Calculated properties

Calculations on Sr2YbAsCl3 (P4/mmm) with r2SCAN+rVV10 yield an average Bader charge of Sr of 1.51 e, an average Bader charge of Yb of 1.51 e, an average Bader charge of As of -1.98 e and an average Bader charge of Cl of -0.85 e.